DFT results

formula & symmetry & system & theory & remark & result \\
\hline
MoSi2 & I4/mmm & Ge migration by the interstitial mechanism & RPBE on r2SCAN geometries & not checked against measurements; may not be converged with the cell's size; a lower, disordered structure isn't counted & E_sol of Ge at the highest saddle point (μ_Ge = E_bulk) 6.58 eV \\
zirconium boride (ZrB2) & No. 191 & nickel hopping between interstitial positions & optB86b-vdW on r2SCAN geometries & not checked against measurements; may not be converged with the cell's size & E_sol of Ni at the highest saddle point (μ_Ni = E_bulk) 7.29 eV \\
Ta & P42/mnm & Cu migration by the interstitial mechanism & RPBE on r2SCAN geometries & not checked against measurements & E_sol of Cu at the highest saddle point (μ_Cu = E_bulk) 3.29 eV \\
W & No. 223 & cobalt hopping between interstitial positions & RPBE on r2SCAN geometries & not checked against measurements & E_sol of Co at the highest saddle point (μ_Co = E_bulk) 5.08 eV \\
titanium boride (TiB2) & No. 191 & aluminum hopping between interstitial positions & RPBE on r2SCAN geometries & not checked against measurements; may not be converged with the cell's size & E_sol of Al at the highest saddle point (μ_Al = E_bulk) 11.52 eV \\
Nb & No. 229 & silicon hopping between interstitial positions & optB86b-vdW on r2SCAN geometries & not checked against measurements & E_sol of Si at the highest saddle point (μ_Si = E_bulk) 1.99 eV \\
Zr & P63/mmc & Ni migration by the interstitial mechanism & DFT (r2SCAN) & not checked against measurements & E_sol of Ni at the highest saddle point (μ_Ni = E_bulk) 1.04 eV \\
tungsten silicide (WSi2) & No. 139 & copper hopping between interstitial positions & RPBE on r2SCAN geometries & not checked against measurements; may not be converged with the cell's size & E_sol of Cu at the highest saddle point (μ_Cu = E_bulk) 6.41 eV \\
Ti & P63/mmc & Si migration by the interstitial mechanism & DFT (r2SCAN) & not checked against measurements & E_sol of Si at the highest saddle point (μ_Si = E_bulk) 1.08 eV \\